crystal, case, functional, result
intermediate of the gas-phase silylation Ir(acac)(cod) + SiH4 → Ir(SiH3)(cod) + Hacac, "singlet, whose only reacting bonds are the old Ir-O and the new Ir-Si; Hacac: acetylacetone (enol), acac: acetylacetonate, cod: 1,5-cyclooctadiene", ωB97X-D3(BJ), "ΔS(298 K, 1 bar) relative to separated reactants -148.5 J/(mol K); Ir–H distance for the extra bond between the two reactants 1.61 angstrom; MBO of the extra Ir–H bond between the two reactants 0.82; overall charge on the first reactant's atoms by Hirshfeld (stockholder) partitioning 0.17 e"
reactant complex of the gas-phase ligand exchange Ru(dmpd)2 + AlH3 → RuH(dmpd) + AlH2(dmpd), "singlet; dmpd: 2,4-dimethylpentadienyl", ωB97X-D3(BJ), "ΔS(298 K, 1 bar) relative to separated reactants -149.5 J/(mol K); Ru–Al distance for the extra bond between the two reactants 2.89 angstrom; MBO of the extra Ru–Al bond between the two reactants 0.28; C–Al distance for the extra bond between the two reactants 2.75 angstrom; MBO of the extra C–Al bond between the two reactants 0.14; overall charge on the first reactant's atoms by Hirshfeld (stockholder) partitioning 0.39 e"
intermediate of the gas-phase reaction HfCl4 + SiH3OSiOSiH3 → Hf(SiCl(OSiH3)2)Cl3, "singlet, with both the old and the new bonds; second reactant: a molecular model of a twofold Si, which is a silylene; surface modeled: silica", ωB97X-D3(BJ), "ΔS(298 K, 1 bar) relative to separated reactants -194.6 J/(mol K); Hf–O distance for the extra bond between the two reactants 2.21 angstrom; MBO of the extra Hf–O bond between the two reactants 0.40; overall charge on the first reactant's atoms by Hirshfeld (stockholder) partitioning -0.07 e"
intermediate of the gas-phase ligand exchange Al(CH3CH(CH3)O)(CH3)2 + AlH3 → AlH(CH3)2 + AlH2(CH3CH(CH3)O), "on the singlet surface, new bonds made with the old ones still present", ωB97X-D3(BJ), "ΔS(298 K, 1 bar) relative to separated reactants -173.7 J/(mol K); bond length d_Al–Al of the additional intermolecular bond between the reactants 2.68 angstrom; Mayer BO of the additional intermolecular Al-Al bond between the reactants 0.19; overall charge on the first reactant's atoms by Hirshfeld (stockholder) partitioning 0.08 e"
reactant complex of the gas-phase reaction Al(CH3CH(CH3)O)(CH3)2 + cyclo[OSiH2OSiH2] → Al(OSiH2OSiH2CH3)(CH3CH(CH3)O)(CH3), singlet; second reactant: a molecular model of a siloxane ring of two Si; surface modeled: silica, ωB97X-D3(BJ), "ΔS(298 K, 1 bar) relative to separated reactants -181.2 J/(mol K); overall charge on the first reactant's atoms by Hirshfeld (stockholder) partitioning -0.21 e"
product complex for the gas-phase ligand-exchange reaction SiF4 + Al(CH3)3 → SiF3CH3 + Al(CH3)2F, 2S+1 = 1, ωB97X-D3(BJ), "ΔS(298 K, 1 bar) relative to separated reactants -130.6 J/(mol K); F–Al distance for the extra bond between the two reactants 2.08 angstrom; MBO of the extra F–Al bond between the two reactants 0.26; overall charge on the first reactant's atoms by Hirshfeld (stockholder) partitioning -0.15 e"
reactant complex of the gas-phase abstraction Ru(dmpd)2 + CH3 → Ru(CH3C(CH2)CHC(CH2)CH2)(dmpd) + CH4, "doublet; dmpd: 2,4-dimethylpentadienyl", ωB97X-D3(BJ), "ΔS(298 K, 1 bar) relative to separated reactants -87.7 J/(mol K); overall charge on the first reactant's atoms by Hirshfeld (stockholder) partitioning 0.01 e; net spin population on the first reactant fragment 0.02"
intermediate of the gas-phase ligand exchange Al(CH3CH(CH3)O)(CH3)2 + AlH3 → AlH(CH3CH(CH3)O)(CH3) + AlH2(CH3), "on the singlet surface, new bonds made with the old ones still present", ωB97X-D3(BJ), "ΔS(298 K, 1 bar) relative to separated reactants -176.7 J/(mol K); bond length d_Al–Al of the additional intermolecular bond between the reactants 2.57 angstrom; Mayer BO of the additional intermolecular Al-Al bond between the reactants 0.29; overall charge on the first reactant's atoms by Hirshfeld (stockholder) partitioning 0.07 e"